First-principles data

According to r²SCAN+D3(BJ), CdI2-type SiS₂ has an energy difference ΔE with respect to the P6322 phase of -226.6 meV per atom.